With rev-vdW-DF2, we obtain for an ordered monolayer of the phosphonic acid C8H19O3P (R-PO(OH)2 → RPO3* + H2, R = octyl) on pristine Al(111) (4.15 molecules/nm², 2 per cell) (remark: this kind of calculation missed its lab check; such tilts were far too large) an average tail tilt angle from the surface normal of 43 deg.